{"compound": "BaNdBi6", "space_group": "Fm-3m", "method": "PBEsol, at 300 K with vibrations", "volume at 300 K with vibrations by PBEsol [Å³ per atom]": 31.62}
{"compound": "K3InSbAs", "space_group": "Pmc21, No. 26", "method": "r²SCAN", "magnetic moment [μB/atom]": 0.0}
{"compound": "TiVH3", "space_group": "Cmmm", "system": "no spin", "method": "r²SCAN", "formation energy [eV/atom]": -0.3}
{"compound": "Ba2NiTiO5", "space_group": "Pmmm", "method": "HSE", "computed band gap [eV]": 2.3}
{"compound": "BaRhPdAs2", "space_group": "I-4m2, No. 119", "method": "GGA-PBEsol", "volume [Å³/atom]": 21}
{"compound": "Ba3Cu2Sc2O5S2", "space_group": "I4/mmm", "method": "r²SCAN", "formation energy [eV/atom]": -2.6}
{"compound": "Na2LiAlF6", "space_group": "I4122, No. 98", "method": "r2SCAN+rVV10", "formation energy [eV/atom]": -3.4}
{"compound": "smirnite (Bi2O2(TeO3))", "method": "r2SCAN+D4", "formation energy [eV/atom]": -1.3}
{"compound": "CsBa2LaO4", "space_group": "Cmmm", "method": "r²SCAN", "density [g/cm³]": 6.01, "energy above competing phases [meV/atom]": 14, "cohesive energy [eV/atom]": 5.27}
{"compound": "lithium oxychloride", "space_group": "Pm-3m, No. 221", "system": "compare: mixture", "method": "BEEF-vdW", "formation energy in BEEF-vdW [eV per atom]": -1.906, "spread of the formation energy over BEEF-vdW's ensemble [eV per atom]": 0.234, "spread of the energy above the mixture of its competing phases [meV per atom]": 20, "share of the ensemble in which it lies below the mixture of its competing phases [%]": 18}
{"compound": "NaGeI3", "space_group": "Cmc21, No. 36", "method": "HSE", "computed least direct gap [eV]": 2.80}
{"compound": "KTaSe2", "space_group": "P63/mmc, No. 194", "method": "HSE", "magnetic moment [μB/atom]": 0.0}